Calculated properties

## Fr₂Fe₃S₄ in Ibam, Mössbauer hyperfine parameters of 57Fe
r²SCAN+rVV10 results
mean isomer shift δ (vs. α-Fe): 0.54 mm/s

## Ti2WFe5B2 in P4/mbm, 57Fe Mössbauer spectrum
r²SCAN results
mean isomer shift δ (vs. α-Fe): -0.16 mm/s

## C14H9Fe2O7PS2 in P-1, 57Fe Mössbauer spectrum
r²SCAN+rVV10 results
mean isomer shift δ (vs. α-Fe): -0.19 mm/s

## FeC3O3Se in P-1, 57Fe Mössbauer spectrum
r²SCAN+rVV10 results
mean isomer shift δ (vs. α-Fe): -0.18 mm/s

## LiFe3O4 in P-1, 57Fe Mössbauer spectrum
r²SCAN results
mean isomer shift δ (vs. α-Fe): 0.84 mm/s

## Fe2Ni4Al27 in P1, 57Fe Mössbauer spectrum
r²SCAN results
mean isomer shift δ (vs. α-Fe): 0.05 mm/s

## Fe₆AlSi₅ in Immm, Mössbauer hyperfine parameters of 57Fe
r²SCAN results
mean isomer shift δ (vs. α-Fe): 0.19 mm/s

## HfTi₅Fe₆ in Cmmm, Mössbauer hyperfine parameters of 57Fe
r²SCAN results
mean isomer shift δ (vs. α-Fe): -0.25 mm/s